Computed values

Mo9Pd2Pt [C2/m]; DFT-PBEsol; volume 15.2 Å³ per atom
rhombohedral calcium selenide [No. 166]; DFT-r2SCAN; volume 26.4 Å³ per atom